{"formula": "α-cristobalite SiO₂(101) surface with 4.9 single silanol groups per nm²", "case": "band of the O-H stretch of weakly hydrogen-bonded OH bonded to Ru and Si (one mode per cell) at the reacting site after the step O-Ru(EtCp)* + N2H4 → O-Ru(NHNH2)* + EtCpH (earlier: Ru(EtCp)(dmpd) binds at O-H and loses dmpd as Hdmpd; dmpd = 2,4-dimethylpentadienyl), 1.6 nm² cell", "xc": "r2SCAN+rVV10", "remark": "such values missed their lab check in r2SCAN+rVV10; the product may have lower forms", "harmonic vibrational wavenumber ν̃ [cm^-1]": 3584, "harmonic wavenumber ν̃ of the deuterated analogue (D instead of H) [cm^-1]": 2612}